Calculated properties

Task: estimate the DFT-HSE06 result for interstitial hydrogen near the interfaces of SiO2 with the two polar faces of Al0.25Ga0.75N (1.5 Å into the amorphous SiO2 from interface 1, the metal face, (0001), of Al0.25Ga0.75N against SiO2, bonded to 1 N at charge +1, bonded to 1 Al at charge -1) (remark: one site in one model; its depth differs with its charge; this method missed its lab check).
Answer: trap energy ET − EV for the +1/-1 transition, with respect to the Al0.25Ga0.75N valence band 2.50 eV, E_CBM(Al0.25Ga0.75N) − ε(+1/-1) 1.22 eV, thermodynamic transition level ε(+1/-1) relative to the valence band maximum of amorphous SiO2 3.50 eV and Ec − E(+1/-1), amorphous SiO2 3.97 eV